- Ni5Ge (space group Cmmm): PBEsol+SOC near-Fermi-level density of states (DOS, window half-width ≈ 0.2 eV) 1.304 states/eV per atom, largest local magnetic moment (spin contribution) 0.129 μ_B, magnitude of the largest atomic orbital magnetic moment 0.011 μ_B
- molybdenum monoarsenide (space group P-6m2), -3% uniaxial strain along [0001], other dimensions held: rMS-RPBEl near-Fermi-level density of states (DOS, window half-width ≈ 0.2 eV) 0.442 states/eV per atom, average Fermi velocity 5.531 10⁵ m/s, direction-averaged ωp 5.067 eV, ħω_p,ab 4.860 eV, ωp ∥ c 5.458 eV, (ρλ)_avg over directions 12.13 10⁻¹⁶ Ω m²